{"compound": "GaAs", "space_group": "F-43m", "system": "interstitial Zn at the core of the 90° Shockley partial dislocation with Ga core atoms, Burgers vector 1/6⟨112⟩, line along ⟨110⟩, glide plane (111), core structure: glide set, with the double-period reconstruction, one defect per 16.0 Å of line", "method": "r²SCAN", "remark": "not checked against measurements", "ε(+2/0) − E_VBM in the bulk [eV]": 0.55}